Rb₃GaP₂ (Ibam) was studied in r2SCAN+rVV10, where its electron mass (along a) equals 0.17 m_e, its electron mass (along b) equals 0.22 m_e and its electron mass (along c) equals 0.25 m_e. La₃CF₅ (C2/c) was studied in r²SCAN, where its electron mass (at 4° from c) equals 1.6 m_e, its electron mass (at 4° from the normal to the bc plane) equals 8.8 m_e and its electron mass (along b) equals 11 m_e. Cs₄ZnO₃ (P2₁/c) was studied in r2SCAN+rVV10, where its electron mass (along [10−1]) equals 0.37 m_e, its electron mass (along [101]) equals 0.43 m_e and its electron mass (along b) equals 0.44 m_e. SnGe₂F₈ (C2/m) was studied in r2SCAN+rVV10, where its electron mass (along b) equals 0.49 m_e, its electron mass (along c) equals 2.0 m_e and its electron mass (normal to the bc plane) equals 12 m_e. Within r²SCAN, K₂ZnSi (Cmcm) is found to have an electron mass (along c) of 0.53 m_e, an electron mass (along a) of 0.79 m_e and an electron mass (along b) of 2.1 m_e. Within r2SCAN+rVV10, Au₂TlP (I4̄2d) is found to have an electron mass (in the ab plane) of 0.46 m_e and an electron mass (along c) of 0.11 m_e. Ca₂Ag₃USe₆ (C2/m) was studied in r2SCAN+rVV10, where its electron mass (along b) equals 1.8 m_e, its electron mass (at 18° from the normal to the ab plane) equals 2.4 m_e and its electron mass (at 18° from a) equals 9.4 m_e. La₂InAlO₆ (P2₁/c) was studied in r²SCAN, where its electron mass (along b) equals 0.55 m_e, its electron mass (normal to the ab plane) equals 0.69 m_e and its electron mass (along a) equals 0.84 m_e. Within r2SCAN+rVV10, SnH₅C₂PO₃ (Cc) is found to have an electron mass (at 22° from [10−1]) of 0.83 m_e, an electron mass (at 3° from [101]) of 1.0 m_e and an electron mass (along b) of 45 m_e. Within r2SCAN+rVV10, Ba₁₁P₁₀ (Immm) is found to have an electron mass (along b) of 0.55 m_e and an electron mass (along a) of 1.2 m_e. RbCeHgSe3 (Cmcm) was studied in r2SCAN+rVV10, where its electron mass (along a) equals 0.23 m_e, its electron mass (along c) equals 0.27 m_e and its electron mass (along b) equals 0.42 m_e. Within r2SCAN+U, K₂NaMnF₆ (I4/mmm) is found to have an electron mass (in the ab plane) of 3.4 m_e. ZnMn₂F₆ (P4₂/mnm) was studied in r2SCAN+U, where its electron mass (in the ab plane) equals 0.52 m_e and its electron mass (along c) equals 0.49 m_e. Within r2SCAN+rVV10, NaLiSnBr₄ (Imma) is found to have an electron mass (along b) of 0.32 m_e, an electron mass (along a) of 0.84 m_e and an electron mass (along c) of 0.99 m_e. CaMo₃O(PO₄)₃ (P2₁/m) was studied in r2SCAN+U, where its electron mass (along a) equals 0.47 m_e and its electron mass (along b) equals 3.5 m_e. BaCaF₄ (I4₁/amd) was studied in r²SCAN, where its electron mass (in the ab plane) equals 0.56 m_e and its electron mass (along c) equals 0.53 m_e.